{"formula": "bare TiN(100)", "case": "reaction [C5H4N]* + Mo(CO)6 → [C5H4N]Mo(CO)5* + CO at a full inhibitor layer of pyridine (bound by pyridine → C5H4N* + ½ H2; 4.5 per nm²), less one molecule per cell,, 1.78 nm² cell, gas at 10 Pa", "xc": "transition-state theory on rev-vdW-DF2//r2SCAN+rVV10", "remark": "not checked against measurements; from a constrained structure, not a true saddle; its electronic state is in doubt; the final products' energy is unknown; with estimated vibrations", "log10 of the net rate per site in s⁻¹ at 150 °C, for this reaction in the absence of competing ones": -48.0, "log10 of the net rate per site in s⁻¹ at 250 °C, for this reaction in the absence of competing ones": -39.2, "log10 of the net rate per site in s⁻¹ at 350 °C, for this reaction in the absence of competing ones": -33.2}
{"formula": "amorphous HfO2 surface with an OH density of 6.7 nm⁻²", "case": "reaction O-H* + MoCl5 → O-MoCl4* + HCl at a full inhibitor layer of acetylacetone (enol) (bound by Hacac + OH* → C5H7O2* + H2O; 3.3 per nm²), cell footprint 1.19 nm², gas pressure set to 10 Pa", "xc": "transition-state theory on HSE06-D3(BJ)//r2SCAN+rVV10", "remark": "not checked against measurements; a product has no bond to the surface, and might desorb; a surface atom is drawn up, over an unknown barrier; an electron may have moved between the precursor and the surface; from a constrained structure, not a true saddle; its electronic state is in doubt; one patch of a glass that a learned potential made; the adsorbed precursor is ionized, so this holds only at about one per cell; with estimated vibrations", "log10 of the net rate per site in s⁻¹ at 250 °C, for this reaction in the absence of competing ones": -1.6, "log10 of the net rate per site in s⁻¹ at 400 °C, for this reaction in the absence of competing ones": -1.7, "log10 of the net rate per site in s⁻¹ at 550 °C, for this reaction in the absence of competing ones": -1.7}
{"formula": "amorphous SiO2 surface with an OH density of 4.1 nm⁻²", "case": "bis(ethylcyclopentadienyl)ruthenium adsorbed on a full inhibitor layer of (dimethylamino)dimethyl(octyl)silane (bound by SiMe2(nOct)(NMe2) + H* → SiC10H23* + C2H7N; 2.8 per nm²), 1.45 nm² supercell", "xc": "optB88-vdW//r2SCAN+rVV10", "remark": "not checked against measurements; one patch of a glass that a learned potential made; the slab has a lower form", "non-dissociative adsorption energy (negative if bound) [eV]": -1.43}
{"formula": "clean Ru(0001) surface", "case": "reaction C8H18O3P* + H2O → OctPO3H2 + OH* at a full inhibitor layer of octylphosphonic acid (bound by OctPO3H2 → PC8H18O3* + ½ H2; 5.7 per nm²), cell footprint 1.57 nm², gas pressure set to 10 Pa", "xc": "transition-state theory on rev-vdW-DF2//r2SCAN+rVV10", "remark": "r2SCAN+rVV10 missed its lab check on layers' densities and losses; a higher saddle may lie on the way; includes a rearrangement of the surface; other bonds change too", "log10 of the net rate per site in s⁻¹ at 150 °C, for this reaction in the absence of competing ones": -27.3, "log10 of the net rate per site in s⁻¹ at 250 °C, for this reaction in the absence of competing ones": -22.0, "log10 of the net rate per site in s⁻¹ at 350 °C, for this reaction in the absence of competing ones": -18.5, "log10 of the net rate per site in s⁻¹ at 450 °C, for this reaction in the absence of competing ones": -15.9}